a thermal average over PBEsol's bands (fitted to HSE06's, with spin-orbit coupling) run on monoclinic Ga2Te3 [Cc] finished: valence-band conductivity effective mass based on HSE06 bands = 0.334 m0